Computed values

Within PBEsol, CaAl2O4 (space group #11) (+2.4% strain along [100], no Poisson relaxation) is found to have a total energy per atom referenced to zero strain of 7.321 meV/atom and an applied uniaxial stress (σ > 0 for tension) of 9.269 GPa.

Within PBEsol, Au3NbTe4 (space group P-43m) (-1% biaxial strain in the (110) plane) is found to have a total energy per atom referenced to zero strain of 1.115 meV/atom and an average in-plane stress (tensile positive) of -0.611 GPa.

wurtzite MgTe (space group #186) (biaxially strained by +1.5% in the (0001) plane, cell otherwise fixed) was studied in PBEsol, where its total energy per atom referenced to zero strain equals 3.728 meV/atom and its average in-plane stress (tensile positive) equals 1.178 GPa.

SnGe3S2Se2 (space group R3m) (-1.5% biaxial strain in the (0001) plane) was studied in SG4, where its total energy per atom referenced to zero strain equals 3.218 meV/atom and its average in-plane stress (tensile positive) equals -1.558 GPa.

ordered AcLuTe2.5S0.5 (space group #8) (biaxially strained by -2.4% in the (010) plane, cell otherwise fixed) was studied in r²SCAN, where its total energy per atom referenced to zero strain equals 15.14 meV/atom and its average in-plane stress (tensile positive) equals -3.232 GPa.

Within r²SCAN, zinc-blende ZnS (space group #216) (under uniaxial strain of +2% in the [110] direction) is found to have a total energy per atom referenced to zero strain of 2.241 meV/atom and an applied uniaxial stress (σ > 0 for tension) of 1.898 GPa.

Within SevenNet-0 (machine-learned potential), BaAu2GaGe (space group #119) (biaxial ε_∥ = -0.75%, (110) plane) is found to have a total energy per atom referenced to zero strain of 0.497 meV/atom and an average in-plane stress (tensile positive) of -0.445 GPa.

ordered Si0.5Ge0.5 (space group #187) ([0001], [11-20] shear strain component = +2.4%) was studied in PBEsol, where its total energy per atom referenced to zero strain equals 1.794 meV/atom and its shear stress equals 1.113 GPa.

Pb6S5 (space group C2/m) (+1% biaxial strain in the (001) plane) was studied in PET-OMAD-S (machine-learned potential), where its total energy per atom referenced to zero strain equals 0.735 meV/atom and its average in-plane stress (tensile positive) equals 0.429 GPa.

Within rVV10, WSTe (space group #160) (biaxial ε_∥ = +2%, (0001) plane) is found to have a total energy per atom referenced to zero strain of 10.28 meV/atom and an average in-plane stress (tensile positive) of 3.564 GPa.

Ti2Ge5C7 (space group #160) (biaxial ε_∥ = +1.2%, (0001) plane) was studied in PBEsol, where its total energy per atom referenced to zero strain equals 4.381 meV/atom and its average in-plane stress (tensile positive) equals 4.687 GPa.

Within r2SCAN+D4, CsCu2BiCl6 (space group #148) (under uniaxial strain of -3% in the [0001] direction) is found to have a total energy per atom referenced to zero strain of 0.500 meV/atom and an applied uniaxial stress (σ > 0 for tension) of -0.141 GPa.